Computed values

With LDA, we obtain for a neutral K interstitial in Rb4KH5 in R-3m (40-atom cell, from the pure elements) (remark: doubtful: it includes the strain energy of another functional's geometry) an energy of formation of 1.60 eV. Calculations on C substituting for N (site 1 of 4) in Sc7AlN8 in Pmmm (1 in 16) with HSE06 yield a computed widest band gap in the vicinity of the Fermi level of 0.706 eV and a computed E_LUMO − E_HOMO of 0.000 eV. Calculations on orthorhombic SrSnO3(001) surface in Pnma, orthorhombic (d_slab = 8.6 Å) with HSE06 yield a computed E_gap of 2.85 eV. Experimentally, bulk SrSnO3 (Pnma) has a band gap of 3.93 eV. With PBEsol, we obtain for a neutral Ti vacancy (site 1 of 2) in Ti6ZnBi in P-6m2 (24-atom cell) a near-Fermi-level density of states (DOS, window half-width ≈ 0.4 eV) of 1.238 states/eV per atom. With EAM (force field), we obtain for Pd4Ag in R-3m an atomic volume of 15.1 Å3/atom. With vdW-DF-C09, we obtain for VRh3Ga2 in P4/mmm a near-Fermi-level density of states (DOS, window half-width ≈ 0.2 eV) of 0.505 states/eV per atom. With r²SCAN, we obtain for triclinic La4TeSe2S5 in P1, triclinic a theoretical density of 5.466 g/cm³, a ⟨dNN⟩ of 2.733 Å, an a of 4.245 Å, a cell length b of 8.459 Å, a unit-cell parameter c of 8.474 Å and a nearest-neighbor distance averaged over Se atoms of 2.295 Å. With PBEsol, we obtain for orthorhombic NbMoPd4(110) surface in Pmmm, orthorhombic (d_slab = 4.5 Å) an electron work function of 4.82 eV.